First-principles data

Crystal  Space group  System  Method  Computed band-gap energy [eV]
CoNiAlSi2  P2/c, #13  periodic 2/2 multilayer  HSE06  0.00